Within DFT-PBEsol, V2NaO5 (space group Pmmn) (pressurized to 12 GPa) is found to have a magnetic moment of 0.0 Bohr magnetons per atom.

Bi2O2Se (space group I4/mmm) was studied in DFT (LDA), where its computed Eg (direct) equals 1.417 eV.

Pb2GeSe3 (space group P-3m1) (ordered P-3m1 structure with 17% unlike-atom pairs) was studied in DFT-PBEsol, where its cell volume per atom equals 26 Å3/atom.

Within MACE-MPA-0 (machine-learned potential), monoclinic NbAlO4 (space group C2/m) is found to have a cell volume per atom of 12 Å3/atom.

Co2HfPt2 (space group I4/mmm) was studied in LDA (VWN), where its electronic DOS in a window of about ±0.2 eV centered on the Fermi energy equals 0.926 states/eV per atom, its spin polarisation of the electronic states near the Fermi level equals -50.05 % and its largest single-site spin moment (m_max) equals 1.535 μ_B.

Within WC, ordered TiSi0.5Ge0.5 (space group Pmma) (-1% (010) biaxial strain) is found to have an electronic DOS in a window of about ±0.2 eV centered on the Fermi energy of 0.507 states/eV per atom.

Within DFT (LDA), NbSn2S3Se3 (space group P3m1) (-3% biaxial strain in the (0001) plane) (remark: doubtful: it includes the strain energy of another functional's geometry) is found to have a strain energy per atom of 12.21 meV/atom.

SbFeO3 (space group R3c) was studied in DFT-PBEsol (remark: not the ground state), where its crystal density equals 5.982 g cm⁻³, its mean NN distance equals 1.957 angstrom, its unit-cell edge length a equals 5.571 angstrom, its unit-cell parameter c equals 13.98 angstrom and its average Sb-site bond length (6 nearest neighbors) equals 2.339 angstrom.

WSeTe (space group P3m1) was studied in PET-MAD-S 1.6+D3(BJ) (machine-learned potential), where its cell volume per atom equals 23 Å3/atom.

Within PET-OMat-S (machine-learned potential), VNbO4 (space group I4_1md) (-4.5% uniaxial strain parallel to [001]) is found to have a strain energy per atom of 20.74 meV/atom and an axial stress under uniaxial loading (tensile positive) of -12.38 GPa.

Within DFT-r2SCAN, CuNaI2 (space group R-3m) is found to have a computed Eg (direct) of 1.999 eV.

Within DFT (LDA), ordered SnCdSe1.5Te0.5 (space group P4/mmm) is found to have an E_f of -0.4 eV per atom.

C5Si (space group P3m1) (+1.5% (0001) biaxial strain) was studied in DFT-PBEsol, where its cell volume per atom equals 7 Å3/atom.

Within MACE-MPA-0 (machine-learned potential), PtNiGe2 (space group Pmc21) (+1.2% biaxial strain in the (001) plane) is found to have a strain energy per atom of 1.731 meV/atom and an average in-plane normal stress (+ tensile, − compressive) of 1.510 GPa.

Within RPBE, a two-dimensional (2D) nanosheet of SnZrSe4 is found to have an electronic DOS in a window of about ±0.2 eV centered on the Fermi energy of 0.188 states/eV per atom.

ordered Si0.5Ge0.5 (space group I-4m2) was studied in DFT-PBE, where its electronic DOS in a window of about ±0.2 eV centered on the Fermi energy equals 0.357 states/eV per atom.

Al2CuRu (space group Amm2) (-3% (001) biaxial strain) was studied in DFT-PBE, where its electronic DOS in a window of about ±0.4 eV centered on the Fermi energy equals 0.332 states/eV per atom.

A two-dimensional (2D) nanosheet of ordered VSe1.5Te0.5 (keeping the Mo2Se3Te lattice) was studied in DFT-HSE06 (remark: doubtful: the run may have ended in a false, metastable or unconverged electronic or spin state), where its E_vac − E_CBM equals 4.7 eV.

RuO2 (space group I41/amd) was studied in DFT-r2SCAN, where its computed energy band gap equals 0.0 eV. In the lab, RuO2 (phase not stated) shows a band gap of 0 eV (metallic, no gap).

Within PBE+D3(BJ), Sn2SSe3 (space group C2/m) (+1% biaxial strain in the (100) plane) (remark: doubtful) is found to have a directional harmonic mean hole mass ⟨1/mh*⟩⁻¹ of 0.594 m_e.

Within DFT-PBE, a sheet of CdBr2 (remark: without LO-TO splitting) is found to have a highest Γ-point phonon frequency of 169 cm^-1.

Zr2CS MAX phase (space group P63/mmc) was studied in rSCAN (remark: doubtful: it includes the strain energy of another functional's geometry), where its E_f equals -1.6 eV per atom.

Within DFT-r2SCAN, SrC2N2S2 (space group C2/c) (-1% (001) biaxial strain) is found to have a strain energy per atom of 0.885 meV/atom and an average in-plane normal stress (+ tensile, − compressive) of -0.570 GPa.

Pd3Fe (space group Pm-3m) (on the lattice of Ni3Fe) was studied in DFT-PBEsol, where its magnetic moment equals 1.0 Bohr magnetons per atom. Experiment gives unstrained Pd3Fe (Cu3Au type, Pm-3m) a saturation moment per atom of 1.1 μB (polycrystal, atomically ordered, extrapolated to 0 K, magnetisation).